DFT results

* otherwise hydrogen-covered germanium (110) face, those unreacted Ge-H bonds that were held in place (9 per cell) around the step SiH2Cl2(g) → SiHCl2* + H* (at two bonded surface atoms (bare Ge and bare Ge)), cell area 1.4 nm²: finite-field PBEsol (remark: not checked against measurements; each bond is taken as a local mode) total infrared stretching intensity before the reaction step, polarised perpendicular to the surface 133 km/mol
* AlN(10$\bar{1}$0) surface with each top-layer Al capped by one OH and each top-layer N by one H, those unreacted O-H bonds that were held in place (3 per cell) around the step O-H* + SiMe3(NMe2) → O-SiMe3* + HNMe2, cell area 0.9 nm²: finite-field PBEsol (remark: not checked against measurements; each bond is taken as a local mode) total infrared stretching intensity before the reaction step, polarised perpendicular to the surface 31 km/mol
* Si(100)-(2×1), with one H on each dimer atom, those unreacted Si-H bonds that were held in place (5 per cell) around the step Si-H* + Hf(NEtMe)4 → Si-Hf(NEtMe)3* + HNEtMe, 1.2 nm² cell: finite-field PBEsol (remark: not checked against measurements; each bond is taken as a local mode) total infrared stretching intensity before the reaction step, polarised perpendicular to the surface 68 km/mol
* amorphous SiO$_2$ surface with 4.1 OH groups per nm², those unreacted O-H bonds that were held in place (2 per cell) around the step O-H* + SiMe3(NMe2) → O-SiMe2(NMe2)* + CH4, cell area 1.5 nm²: finite-field PBEsol (remark: not checked against measurements; one small patch, and a learned potential made the glass; the product may have lower forms; each bond is taken as a local mode) integrated molar absorption coefficient summed over their IR stretching bands (after the step, field normal to the surface) 13 km/mol